With r²SCAN, we obtain for the N_O–Al_Zr pair in monoclinic zirconium dioxide [P21/c, No. 14] (+2 charge state, on the oxygen site with 3 zirconium neighbors between 2.05 and 2.16 Å) a Bader partial charge q on one zirconium atom lying 3.4 Å from the defect center of 2.64 e, a Bader partial charge q on one oxygen atom lying 3.5 Å from the defect center of -1.38 e, a mean QTAIM charge q(Zr) of 2 atoms 3.7 Å from the centre of the defect of 2.67 e, a Bader partial charge q on one oxygen atom lying 4.2 Å from the defect center of -1.31 e and a Bader partial charge q on one oxygen atom lying 5.4 Å from the defect center of -1.33 e.
With r²SCAN, we obtain for the Al_Zr–Al_Hf pair in HZO [Pc, No. 7] (polar orthorhombic phase, alternating Hf/Zr (001) layers, charge state -2) a Bader partial charge q on one zirconium atom lying 2.8 Å from the defect center of 2.66 e, a Bader partial charge q on one hafnium atom lying 3.0 Å from the defect center of 2.65 e, a Bader charge on a single O atom at 3.2 Å from the defect centre, the lower of 2 distinct values there of -1.35 e, a partial charge q from Bader analysis of one O atom 3.2 Å away from the defect center, the higher in signed value of 2 types there of -1.27 e, a Bader partial charge q on one oxygen atom lying 3.4 Å from the defect center of -1.39 e and a Bader partial charge q on one oxygen atom lying 3.7 Å from the defect center of -1.42 e.